Calculated properties

Compound & Space group & System & Functional & Remark & log₁₀[D(100 °C)/(m² s⁻¹)] & log₁₀[D(400 °C)/(m² s⁻¹)] & log₁₀[D(800 °C)/(m² s⁻¹)] & Activation energy for diffusion from the Arrhenius slope at 400 °C [eV] & Common logarithm of the diffusion frequency factor D₀ in m²/s at 400 °C \\
\hline
zirconium disilicide (ZrSi$_{2}$) & Cmcm, #63 & Cl hopping between interstitial positions, parallel to [100], the direction of highest diffusivity, at equilibrium Cl replaces one Si and pushes it off its site & r2SCAN + harmonic transition-state theory & not checked against measurements; one saddle of the network is mostly a move of host atoms, with an assumed prefactor; most of the impurity would be trapped at vacancies, so a measured diffusivity would be lower; reaching this path from the most stable site may cost more & -22.4 & -15.6 & -12.4 & 1.14 & -7.1 \\